- amorphous Al2SiO5, reaction Al-O + NH3 → Al-NH2 + H-O of one molecule with one Al-O bond, at one 1.7 Å bond picked for a low transition state, with the attacked Al bonded to 4 O, and the leaving O to 2 Al at an angle of 126° to the bond, with the molecule beside it, before it reacts: r²SCAN+rVV10 (remark: a learned potential made the glass; other bonds change too) net Bader charge of the aluminum atom under attack 2.48 e, net atomic charge of the leaving O from Bader analysis -1.61 e, Bader charge of the molecule-derived N -1.43 e, Bader charge of the transferred hydrogen 0.48 e